Calculated properties

Calculations on the Ru-Ir compound Ru6Ir [No. 164] with SevenNet-0 (machine-learned potential) yield a shear modulus (Hill average) of 27.95 GPa, a Young's modulus (Hill average) of 81.26 GPa, an elastic constant C11 of 317.7 GPa, an elastic constant C12 of 284.5 GPa, an elastic constant C13 of 269.0 GPa and an elastic constant C33 of 375.2 GPa. With MACE-MPA-0+D3(BJ) (machine-learned potential), we obtain for TiPtS2Se2 [P2/m] a shear modulus (Hill average) of 20.93 GPa, a Young's modulus (Hill average) of 52.57 GPa, a Poisson's ratio (Hill average) of 0.256, a longitudinal speed of sound in a polycrystal of 3.111 km/s, a transverse speed of sound in a polycrystal of 1.782 km/s and an elastic Debye temperature of 218.9 K.